{"formula": "RbAu", "sg": "F-43m", "xc": "DFT-HSE06", "calculated lowest direct bandgap [eV]": 3.41, "calculated band gap in the presence of spin-orbit coupling [eV]": 3.33}
{"formula": "rhombohedral Ba7CsIr12O38", "sg": "No. 146", "xc": "DFT-r2SCAN", "maximum local magnetic moment [Bohr magnetons]": 0.41, "μ_0M [T]": 0.00, "Fermi-level spin polarization magnitude [%]": 25}
{"formula": "monoclinic BeGe20N40Si10", "sg": "No. 6", "xc": "DFT-r2SCAN", "energy relative to competing phases [meV per atom]": 40}
{"formula": "RbYGeO4", "sg": "Pnma", "xc": "DFT-HSE06", "calculated lowest direct bandgap [eV]": 5.22}
{"formula": "cubic CuLi2Zn", "sg": "No. 225", "xc": "DFT-r2SCAN", "density [g/cm3]": 4.49, "cohesive energy (E_coh) [eV/atom]": 2.15, "DOS(E_F) [per eV per atom]": 0.31}
{"formula": "monoclinic As3GeNaSi2", "sg": "No. 12", "xc": "DFT-HSE06", "calculated bandgap [eV]": 1.51}
{"formula": "rhombohedral AgF2K", "sg": "No. 166", "xc": "DFT-r2SCAN", "average volume per atom [Å^3/atom]": 16.6}
{"formula": "tetragonal Ca12Fe14O33", "sg": "No. 82", "xc": "a learned potential, on a structure that the potential relaxed and DFT didn't", "volume of the MLFF-optimized structure without DFT optimization [Å^3/atom]": 15.88, "MLIP formation energy (MLIP-relaxed structure, no DFT relaxation) [eV/atom]": -2.322, "machine-learned force field energy above the hull of competing phases (MLFF-optimised geometry, not optimised by DFT) [meV per atom]": 101}
{"formula": "Si2O3S", "sg": "C2/m", "xc": "r2SCAN+rVV10", "density [g/cm3]": 1.47, "energy relative to competing phases [meV per atom]": 132, "cohesive energy (E_coh) [eV/atom]": 5.89}
{"formula": "CaMg3S4", "sg": "Pmn21", "xc": "DFT-HSE06", "average volume per atom [Å^3/atom]": 24.5}
{"formula": "Si2(CN2)N2", "sg": "Aea2", "xc": "DFT-r2SCAN", "average volume per atom [Å^3/atom]": 13.2}
{"formula": "triclinic Ba32Ga12O", "sg": "No. 1", "xc": "r2SCAN+rVV10", "maximum local magnetic moment [Bohr magnetons]": 0.31, "μ_0M [T]": 0.01, "Fermi-level spin polarization magnitude [%]": 68, "energy change from FM to the most stable non-FM ordering [meV per magnetic atom]": 14}
{"formula": "LaPaO4", "sg": "R-3m", "xc": "DFT-r2SCAN", "density [g/cm3]": 8.48, "energy relative to competing phases [meV per atom]": -139, "cohesive energy (E_coh) [eV/atom]": 7.60}
{"formula": "MgAg3", "sg": "I4/mmm", "xc": "DFT-r2SCAN", "density [g/cm3]": 8.28, "energy relative to competing phases [meV per atom]": -5, "cohesive energy (E_coh) [eV/atom]": 2.71, "DOS(E_F) [per eV per atom]": 0.27}
{"formula": "triclinic AlBi3O6", "sg": "No. 1", "xc": "r2SCANh", "net magnetic moment μ [μ_B/atom]": 0.00}
{"formula": "orthorhombic Ba3GeO", "sg": "No. 57", "xc": "r2SCAN+rVV10", "net magnetic moment μ [μ_B/atom]": 0.00}